First-principles data

ωB97M-V/SMD//B3LYP-D4 gives the fourth intermediate in the aqueous cleavage of the Si-N bond of Si(NH2)2F-NHSiH3 (a cluster model of silicon nitride) by HF (4 further explicit waters, etchant at 1 mol/L, associative path; at this point: adduct) a Wiberg bond index of the Si–N bond to the leaving group of 0.47, an intrinsic atomic orbital (IAO) charge on the Si center of 1.85 e, a net atomic charge of the leaving N from IAO population analysis of -0.93 e and a WBI of the newly formed Si–O bond of 0.61. HSE06 on r²SCAN geometries predicts that a Ga atom (bonded to 4 O; 3.25 Å from the defect) at interstitial H (charge +1; as a hydroxyl; nearest metals Ga at 2.4 Å, Ga at 2.7 Å, Zn at 2.7 Å, Ga at 2.8 Å and Ga at 3.2 Å) in amorphous InGaZnO4 (remark: such values missed their lab check; a learned potential made the glass; includes a lasting rearrangement of the glass) has a nuclear quadrupole coupling constant C_Q of ⁷¹Ga of 10.0 MHz.